Computed values

P on a Si site at the Σ5 (210)[001] symmetric tilt grain boundary of CaF2-type NiSi2, Γ = 1/1.30 atoms/nm² by DFT-r2SCAN (remark: not checked against measurements) → segregation energy from a substitutional site in bulk NiSi2 (negative if bound) (most stable site) -0.85 eV